Calculated properties

Compound	Case	Theory	Remark	Result
(101)-oriented alpha-cristobalite SiO₂ with a silanol number of 4.9 OH/nm2 (all single silanols)	reaction O-H* + Pd(acac)2 → O-Pd(acac)* + Hacac (first ligand exchange), 1.63 nm² cell	r2SCAN+rVV10	-	ZPVE correction to ΔE‡ referenced to the adsorbed reactants -0.04 eV; ZPE correction to the TS energy (relative to separated reactants) -0.03 eV; ZPE correction to the pre-reaction adsorption energy 0.01 eV; ΔZPVE from isolated reactants to isolated products -0.01 eV
Mg atom dissolved interstitially in amorphous Nb₂O₅	charge +2, mean over cells' lowest sites	r2SCAN	a learned potential made the glass	QB(Mg) 1.78 e; spin moment of the whole cell (N↑ − N↓) 0.0 μ_B
monoclinic hafnium dioxide	substitutional Al on the Hf site paired with substitutional Sn on the Hf site (Al_{Hf}–Sn_{Hf}), charge 0, spin 1/2, about C1 symmetry, nucleus: O with 1 Sn at 2.04 Å and 2 Hf at 2.07 to 2.17 Å, 2.77 Å from the atom with the most spin	HSE06	a lower, rearranged state exists	spin-up minus spin-down p occupation in the atom's PAW sphere 0.027 electrons
reaction Cu(acac)2(g) + 2/3 NH3(g) → Cu(s) + 2 CH3CCH(g) + 2 CH2CO(g) + 1/3 N2(g) + 2 H2O(g)	acac: acetylacetonate	RPBE//rev-vdW-DF2	this method missed its lab check, putting depositions too far uphill	reaction energy (electronic) 4.96 eV; free energy change of the reaction at 200 °C, 1 bar of each gas 0.77 eV; free energy change of the reaction at 300 °C, 1 bar of each gas -0.01 eV; free energy change of the reaction at 400 °C, 1 bar of each gas -0.77 eV
P_C–H complex near the interface between SiO₂ and the polar faces of 4H-SiC	3.8 Å into the 4H-SiC from interface 1, the Si face, (0001), of 4H-SiC against SiO2	HSE06	one site in one model; the passivant doesn't stay bonded at the defect	total spin magnetization in charge state 0 0.00 μ_B
bare (111) facet of bixbyite-structured Sc₂O₃	reaction Sc* + 3 CH3OH(g) → Sc vacancy holding 3 H + Sc(OCH3)3(g) at a top Sc atom (originally bonded to 5 O), 1.67 nm² cell	HSE06-D3(BJ)//r2SCAN+rVV10	r2SCAN+rVV10 missed its lab check on which materials etch	energy change of the overall reaction per etched atom 1.57 eV
clean AlN(101̄0)	ordered monolayer of the thiol C11H22S (R-SH → RS* + H*, R = undec-10-enyl, H* on a surface anion), 2.59 molecules per nm², 2 per cell	rev-vdW-DF2	not checked against measurements	reaction energy per molecule relative to the uncoated surface and gas-phase molecules (negative = favorable) -3.81 eV; SAM formation energy per area vs the unfunctionalized surface and gas-phase precursor (favorable when negative) -9.9 eV/nm²
hydroxylated anatase TiO₂(001) surface (4.7 terminal OH/nm²)	surface Ti atom (bonded to 5 O, and to N of the adsorbate; 1.6 Å below the adsorbate-free surface's top heavy atom) beside intact adsorbed aniline, coverage 0.78 per nm²	PBEsol ΔSCF on r2SCAN+rVV10 geometries	the real surface's full reconstruction is left out; its calibration, in a metal, may not carry over; less sure, as electrons probably drifted into a level that the hole pulls down; less sure for a transition metal in a compound	BE(Ti 2p3/2) relative to E_vac of the surface prior to adsorption (single-line experimental calibration) 462.85 eV
diffusion of the O self-interstitial along the (10-14) twin boundary in corundum Al2O3	charge 0	r2SCAN	this method missed its lab check	migration barrier Em, [1̄21̄0] direction 1.85 eV; migration barrier Em, [2̄021] direction 1.80 eV; minimum migration barrier over directions, relative to the bulk value 0.59 eV; migration barrier in the easiest direction minus the bulk's, plus the segregation energy -1.53 eV
gallium(III) nitride	substitutional Sc on the Ga site paired with a N interstitial (Sc_{Ga}–Nᵢ), charge 0, C1 but nearly Cs symmetry	RPBE at r2SCAN's lattice	-	N-N bond distance at the defect site 1.347 angstrom
metathesis reaction NbBr₅ + SiCl₄ → NbBr₄Cl + SiBrCl₃ in the gas phase	-	PBE0-D3(BJ)//ωB97X-D3(BJ)	not checked against measurements	ΔH‡(298 K) relative to separated reactants on the singlet surface 86.7 kJ mol⁻¹
melt-quenched amorphous InGaZnO₄ (quench rate 3 K/ps)	O atom (bonded to 1 In and 3 Zn at 1.91 to 2.17 Å), defect-free, quenched sample 6	r2SCAN with semicore states	such values missed their lab check; a learned potential made the glass	¹⁷O NMR quadrupolar coupling parameter C_Q 1.63 MHz
intermediate formed when CoCl₂ undergoes gas-phase ligand exchange with Al(C₂H₅)₃ to yield Co(C₂H₅)Cl and Al(C₂H₅)₂Cl	quartet, with both the old and the new bonds	ωB97X-D3(BJ)	-	r_Co–Cl (bond cleaved in the reaction) 2.41 angstrom; Mayer bond index of the Co-Cl bond that the reaction cleaves 0.47; r_Al–C (bond cleaved in the reaction) 2.05 angstrom; Mayer bond index of the Al-C bond that the reaction cleaves 0.72; r(Co–C) for the bond made in the reaction 2.27 angstrom; MBO of the Co–C bond that forms in the reaction 0.41
otherwise H-covered InN(0001)	reaction AlCH3(g) + NH2* → NH(AlH(CH3))* (insertion in a surface bond) at a surface In atom, H on three top atoms in four, a neighbouring In bears H, 1.30 nm² cell	r2SCAN+rVV10	not checked against measurements; its electronic state is in doubt; the path was followed in a higher electronic state; the surface has already gained unpaired spins; the surface rearranged as it relaxed	Ea from the adsorbed state 1.48 eV
Si(111) terminated with 1 ML F (one per top Si atom) and carrying an extra 3.5 F/nm²	removal of one surface atom as SiF3(g), 1.15 nm² cell	rev-vdW-DF2//r2SCAN+rVV10	not checked against measurements; a rebuilt layer, which a real surface needn't reach; an upper bound	lowest removal energy found among the sites, with any ligands supplied by the surface 3.11 eV
c-indium sesquioxide	substitutional Mo on the In site paired with an O interstitial (Mo_{In}–Oᵢ), charge 0, spin 1/2, on the In site with 6 O at a mean 2.19 Å, about C1 symmetry, nucleus: In with 6 O at 2.12 to 2.22 Å, 3.66 Å from the atom with the most spin	PBEsol on HSE06 geometries	rough, as it's sensitive to the k-mesh; the isotropic part lacks core polarization	Fermi contact hyperfine parameter a of ¹¹⁵In 52.8 MHz; anisotropic ¹¹⁵In hyperfine interaction constant b (A∥ = a + 2b) 2.08 MHz